Calculated properties

Zn3MgSe4 in #215 by vdW-DF3-opt2 → ΔHf -0.8 eV per atom
3R-CuYO2, +1% [11-20] uniaxial strain by LDA → strain energy per atom 0.739 meV atom⁻¹, axial stress under uniaxial loading (tensile positive) 1.512 GPa
Ta2TiMoP4 in P3m1 by HSE06 → calculated VBM–CBM gap 0.0 eV
Zn6CdO7 in #160 by DD-r2SCANH → calculated lowest direct bandgap 2.124 eV
Sc3As2S in #71, -1% isotropic strain within the (100) plane by r2SCAN → min. optical phonon freq. at Γ (imag. as negative) 123.0 cm⁻¹
Sr3Ag2Mg2P4 in P-3m1, +1% biaxial strain in the (10-10) plane by CAM-B3LYP → calculated lowest direct bandgap 3.696 eV, strain energy per atom 1.497 meV atom⁻¹, mean in-plane stress σ∥ (positive = tensile) 1.197 GPa
Ag3VS2Se2 in Cmm2 by SevenNet-0 (machine-learned potential) → min. optical phonon freq. at Γ (imag. as negative) 24.23 cm⁻¹
BiAsOS2 in #46 by HSE06 → calculated lowest direct bandgap 1.493 eV, reciprocal of the direction-averaged inverse hole effective mass 0.564 m₀